Computed values

- Li3AsO4 [Pmn21]: r2SCAN meta-GGA hole mass (harmonic mean over directions) 3.034 m_e
- W3MoS6Se2 [Imm2], (010) plane strained biaxially by +2%, remaining dimensions unchanged: DFT-LDA calculated band gap 0.53 eV
- Cd3SeTe2 [Imm2]: r2SCAN meta-GGA calculated band gap 0.91 eV
- PtAg3 [Cmmm]: PET-OMat-S (machine-learned potential) volume 17.1 Å³ per atom
- InGa2As3 [P3m1]: GFN1-xTB (tight binding) volume 24.7 Å³ per atom
- 2H-tungsten diselenide, -3.6% uniaxial strain parallel to [0001]: LDA (VWN) calculated smallest direct gap 1.459 eV [measured: unstrained WSe2 (2H, P63/mmc): smallest direct gap = 1.71 eV (77 K, A exciton transition energy, exciton binding not added)]
- CsAuO [Cmcm]: DFT (PBEsol) (remark: doubtful) hole mass (harmonic mean over directions) 0.739 m_e
- AuAlTi2O6 [Pmm2], 5 GPa: DFT (PBE) (remark: doubtful) hole mass (harmonic mean over directions) 3.426 m_e
- La2RuVO6 [P4/mmm]: DFT-LDA (remark: doubtful) density of states within about 0.2 eV of the Fermi level 0.508 states/eV per atom, largest spin moment on one atom 0.734 μB
- MoPd2Co3Si3 [Amm2]: revTPSS density of states within about 0.2 eV of the Fermi level 0.737 states/eV per atom
- C15 KBi2: PBEsol+D3(BJ) (remark: doubtful: it includes the strain energy of another functional's geometry) energy of formation -0.31 eV per atom
- calcium carbonate (CaCO3) [Pnma], (001) plane strained biaxially by +2.4%, remaining dimensions unchanged: HSE06@PBE calculated band gap 6.93 eV